compound & system & theory & Bader charge of the Sc atom [e] & outward movement of the Sc atom [angstrom] & shortest bond distance from the Sc atom to the surface [angstrom] & number of surface bonds retained by the Sc atom \\
\hline
fivefold-coordinated site on ScF3(100) & top Sc atom (originally bonded to 5 F) carrying 1 I (the surface has 1 F fewer), surface area of 1.62 nm² per cell & r2SCAN+rVV10 & 2.24 & 0.02 & 1.98 & 5 \\